Calculated properties

formula & symmetry & case & method & remark & result \\
\hline
KZn2(BO3)Cl2 & R32 & Zn vacancy, in the growth that favours it most & r2SCAN with HSE06 band edges & further charges may be stable & defect formation energy with EF halfway between the VBM and CBM 2.60 eV \\
Cd2Sn2Sb3P & C2 & (110) surface, ending in Sb over Sn & r2SCAN+rVV10 & - & vacuum work function 4.9 eV \\